Computed values

Task: estimate the TASK on r²SCAN geometries result for F-43m GaAs with [P_As] = 1.4×10²¹ cm⁻³ (6.25% of As sites) (periodically repeated neutral dopants, lattice constants fixed at the undoped r2SCAN values, no SOC) (remark: not checked against measurements).
Answer: Ω_cell × rms electron–dopant matrix element Mkk′ for k and k′ 1.11 Å⁻¹ apart at 0.41 eV from the band edge 5 eV Å³

Task: estimate the DFT (r2SCAN) result for heavily hafnium-doped GaN (P63mc, 6.25% of the gallium replaced, 2.7×10²¹ dopant atoms/cm³) (periodically repeated neutral dopants, lattice constants fixed at the undoped r2SCAN values, no SOC) (remark: not checked against measurements).
Answer: Ω_cell × rms electron–dopant matrix element Mkk′ for k and k′ 0.61 Å⁻¹ apart at 1.21 eV from the band edge 27 eV Å³

Task: estimate the TASK on r²SCAN geometries result for GaN (P63mc) with In on 1.39% of the Ga sites (6.1×10²⁰ cm⁻³) (periodic array of neutral dopants, at the undoped r2SCAN lattice, no spin-orbit coupling) (remark: not checked against measurements).
Answer: Ω_cell × rms electron–dopant matrix element Mkk′ for k and k′ 0.40 Å⁻¹ apart at 0.65 eV from the band edge 48 eV Å³

Q: What does TASK on r²SCAN geometries give for GaN:As (P6_3mc, N_As = 6.1×10²⁰ cm⁻³, substitutional on 1.39% of the N sublattice) (periodically repeated neutral dopants, lattice constants fixed at the undoped r2SCAN values, no SOC) (remark: not checked against measurements)?
A: The Ω_cell × rms electron–dopant matrix element Mkk′ for k and k′ 0.40 Å⁻¹ apart at 0.65 eV from the band edge is 30 eV Å³.

Q: What does LAK on r²SCAN geometries give for O_N-doped cubic BN (F-43m) at 6.25% N-site occupancy (5.3×10^21 cm^-3) (periodically repeated neutral dopants, lattice constants fixed at the undoped r2SCAN values, no SOC) (remark: not checked against measurements)?
A: The Ω_cell × rms electron–dopant matrix element Mkk′ for k and k′ 1.74 Å⁻¹ apart at 0.00 eV from the band edge is 86 eV Å³.

Task: estimate the LAK on r²SCAN geometries result for crystalline InGaZnO4 (R3m) containing 4.9×10²⁰ cm⁻³ of substitutional Ta on 4% of the Ga positions (crystalline, Ga and Zn in distinct layers, ordered neutral dopants, lattice constants fixed at pristine r2SCAN values, SOC neglected) (remark: not checked against measurements).
Answer: Ω_cell × rms electron–dopant matrix element Mkk′ for k and k′ 0.50 Å⁻¹ apart at 0.80 eV from the band edge 31 eV Å³

Task: estimate the DFT (r2SCAN) result for Si3Ge (P-4m2) with Te on 1.04% of the Si sites (3.8×10²⁰ cm⁻³) (ordered alloy, periodic array of neutral dopants, site beside 2 Si and 2 Ge, at the undoped r2SCAN lattice, site symmetry mm2, no spin-orbit coupling) (remark: not checked against measurements; another form is close in energy, and other methods may prefer it).
Answer: Ω_cell × rms electron–dopant matrix element Mkk′ for k and k′ 0.57 Å⁻¹ apart at 0.21 eV from the band edge 11 eV Å³

Q: What does LAK on r²SCAN geometries give for α-Ga2O3 (R-3c) with Sn/(Sn+Ga) = 6.25% (2.6×10²¹ cm⁻³) (periodically repeated neutral dopants, lattice constants fixed at the undoped r2SCAN values, no SOC) (remark: not checked against measurements)?
A: The Ω_cell × rms electron–dopant matrix element Mkk′ for k and k′ 0.86 Å⁻¹ apart at 1.91 eV from the band edge is 85 eV Å³.